Calculated properties

We ran HSE06 (partly with r2SCAN force constants) + T-matrix and Boltzmann transport on a substitutional As impurity at the O site in bixbyite In$_2$O$_3$ (1×10²⁰ cm⁻³ defects in the +3 charge state, As displaced on relaxation into an interstitial–vacancy-like pair, without phonon–carrier scattering) (remark: the same calculation in r2SCAN missed its lab check on dopants that give free carriers) and found that its mean phonon-defect scattering rate from the mass change alone (0.5 THz) is 0.0039 ns⁻¹, its mean phonon-defect scattering rate from the mass change alone (1 THz) is 0.063 ns⁻¹, its mean phonon-defect scattering rate from the mass change alone (1.5 THz) is 0.34 ns⁻¹, its mean phonon-defect scattering rate from the mass change alone (2 THz) is 1.2 ns⁻¹, its mean phonon-defect scattering rate from the mass change alone (3 THz) is 5.1 ns⁻¹ and its mean phonon-defect scattering rate from the mass change alone (4 THz) is 7.8 ns⁻¹.